Computed values

Q: What does LAK give for a substitutional Ni impurity (Ni_Pt) in cubic platinum (Fm-3m, no. 225) (12.5% Ni-doped) (remark: doubtful)?
A: The net spin moment of the cell is 4.117 μB.